{"compound": "Cs₂PtC₂", "space_group": "P3̄m1, trigonal", "system": "-2.25% biaxial strain parallel to (101̄0)", "method": "AM05", "ΔE vs. the undeformed cell [meV/atom]": 14.93, "mean in-plane stress (negative in compression) [GPa]": -3.372}